Simulation summary

r2SCAN on r2SCAN+rVV10 geometries predicts that a surface Si atom (bonded to 3 O, and to C of the adsorbate; 1.0 Å below the adsorbate-free surface's top heavy atom) beside reacted CF2 (turned into CHF2O (with OH from the slab, on Si)) on α-quartz SiO2(0001) with 9.7 geminal silanols per nm² (coverage 0.70 per nm²) (remark: other products may be lower) has an atoms-in-molecules (AIM) charge on Si in the ground state of 3.12 e and a Bader charge on Si in the core-hole state, including the charge of the hole of 3.02 e.